DFT results

Crystal	Symmetry	System	Theory	Remark	Formation energy [eV/atom]	experiment
tetragonal Sr2SnTiO6	No. 87	-	optB88-vdW	doubtful: it includes the strain energy of another functional's geometry	-3.01	-
orthorhombic MnRuCo2Ni4	No. 25	-	AM05	doubtful: it includes the strain energy of another functional's geometry	0.07	-
trigonal Re2S3Se	No. 156	-	PBE+D3(BJ)	-	-0.31	-
tetragonal ZrNbCN	No. 99	P4mm ordering, 17% unlike pairs	PBE	-	-1.05	-
cubic Sr2ZrHfO6	No. 225	-	r2SCAN	-	-3.66	-
tetragonal Li12ReMoN8	No. 115	-	PBEsol	-	-0.74	-
monoclinic Mo12Pt2AgAl	No. 10	-	MACE-MPA-0 (machine-learned potential)	-	-0.01	-
KLaTi2O6	P4/mmm	-	r2SCAN	-	-3.35	-
hexagonal GaSc5N6	No. 187	-	PET-OMat-S (machine-learned potential)	-	-1.57	-
orthorhombic InGaAsP	No. 31	-	r²SCAN+D3(BJ)	doubtful: it includes the strain energy of another functional's geometry	-0.41	-
orthorhombic LaYO3	-	Pna2_1 starting structure	PBE	-	-3.51	-
tetragonal TlInAs2	No. 123	-	PBE	-	0.10	-
cubic Zr3N4	No. 220	-	PBE	doubtful: it includes the strain energy of another functional's geometry	-1.36	-
NaH2Sb3O9	P-1	-	SevenNet-l3i5 (machine-learned potential)	-	-1.24	-
monoclinic ScGa2AlN4	No. 6	-	PET-OMAD-S+D3(BJ) (machine-learned potential)	-	-1.15	-
trigonal Mo2Pd2NiSi4	No. 156	-	PBE	doubtful: it includes the strain energy of another functional's geometry	-0.02	-
CdZnSSe	R3m	-	PET-OMat-S (machine-learned potential)	-	-0.64	-
hexagonal KGaSiO4	No. 173	-	SevenNet-l3i5 (machine-learned potential)	-	-2.35	-
cubic Li2PtIn	No. 216	-	PBE	-	-0.57	-
monoclinic W3Mo	No. 10	-	PET-MAD-S 1.6 (machine-learned potential)	-	-0.01	-
orthorhombic K2TaNbSe6	No. 25	-	PBE	-	-0.80	-
monoclinic ZrTiSiGe	No. 6	-	PBEsol	-	-0.83	-
cubic MnPtP	No. 216	-	PBEsol	-	-0.22	-
GeSi7	P3m1	-	TPSS	doubtful: it includes the strain energy of another functional's geometry	0.02	-
Ga4TeSe2S	P3m1	-	PET-OMat-S+D3(BJ) (machine-learned potential)	-	-0.50	-
Co2NiAg	Pmm2	-	PBEsol	-	0.31	-
Sc2YN3	Immm	-	PET-OMat-S (machine-learned potential)	-	-1.86	-
hexagonal Ga2SeS	No. 187	P-6m2 ordering, 0% unlike pairs	optB88-vdW	doubtful: it includes the strain energy of another functional's geometry	-0.70	-
monoclinic Hf2Nb3CN4	No. 8	-	PET-MAD-S 1.6 (machine-learned potential)	-	-1.40	-
tetragonal Ge2SSe	No. 123	-	optB88-vdW	-	-0.35	-
hexagonal MnSe	No. 194	-	PET-OMat-S (machine-learned potential)	not the ground state	-0.38	MnSe (Fm-3m): formation enthalpy -37 kcal/mol, or -0.802 eV/atom (298 K)
GeTiO3	Pm-3m	-	MACE-MPA-0 (machine-learned potential)	-	-2.08	-